First-principles data

- Cd2GeS4 (I-42m): r2SCAN meta-GGA electron effective mass 0.24 m0
- MgPb3Sn2Te6 (No. 156): DFT (PBEsol) (remark: doubtful) electron effective mass 0.17 m0
- HfSi5N8 (No. 216): GLLB-SC electron effective mass 0.53 m0
- Mg2AgAlS4 (Aem2): r2SCAN meta-GGA electron effective mass 0.26 m0
- rhombohedral Ba2BiTaO6, -2.4% strain along [11-20], no Poisson relaxation: DFT (PBEsol) (remark: doubtful: the cells may differ in a second way, such as a distortion that only some of them made, so their differences needn't come from the stated change) electron effective mass 0.47 m0
- ScSb3Se4Te2 (No. 8): rev-vdW-DF2 electron effective mass 0.27 m0
- Pb2AlNbO6 (No. 225): BEEF-vdW (remark: doubtful) electron effective mass 0.69 m0
- C10H22Cl4Se2Sn (No. 15), 0.5 GPa: HSE06+D3 (remark: doubtful) electron effective mass 5.64 m0
- Sr2ZrPdO6 (No. 225): DFT-LDA (remark: doubtful) electron effective mass 0.38 m0
- Cs2Na2NiPdSe4 (No. 25): HSE06 hybrid DFT electron effective mass 0.55 m0
- demicheleite-(Cl) (BiSCl): PBEsol+D3(BJ) electron effective mass 0.70 m0
- Cs3Rb2CuBiSb (No. 160): r2SCAN meta-GGA electron effective mass 0.20 m0
- chalcopyrite ZnSiP2 (No. 122), -2.4% equibiaxial strain in (110), other strain components zero: DFT (PBEsol) electron effective mass 0.33 m0 [lab value: unstrained ZnSiP2 (I-42d): electron mass 0.11 m_e (300 K, Hall effect)]
- Ca3SiN3 (No. 148), using the Sr3SiN3 cell parameters: SCAN electron effective mass 0.75 m0
- CsY2F7 (No. 65): DFT (PBEsol) electron effective mass 0.55 m0
- PdGeS2Se (C2/m), +1.5% biaxial strain in the (010) plane: revTPSS electron effective mass 0.42 m0
- CaAs4 (No. 14): r2SCAN meta-GGA electron effective mass 0.51 m0
- C5RuSe5 (No. 15), 2 GPa: HSE06 hybrid DFT electron effective mass 3.77 m0
- PbAgTeF (No. 129): PBEsol+SOC electron effective mass 0.29 m0
- In6Se5S (No. 156): HLE17 electron effective mass 0.16 m0
- SnSi5C6 (No. 146), uniaxial strain ε = -3% along [0001]: GFN1-xTB (tight binding) electron effective mass 0.60 m0
- ZrSSe (No. 186): r2SCAN meta-GGA electron effective mass 0.70 m0
- Na2H4InO4I (P4/nmm): HSE06 hybrid DFT electron effective mass 0.39 m0
- monoclinic WO3 (No. 14): r2SCAN meta-GGA electron effective mass 0.41 m0 [lab value: electron mass 0.9 m_e (298 K, approximate value)]